Computed values

With LDA, we obtain for YCoIr₄ (Cmmm) (remark: doubtful: it includes the strain energy of another functional's geometry) an energy of mixing from YCo5 and YIr5 in the P6/mmm structure of -54.18 meV/atom.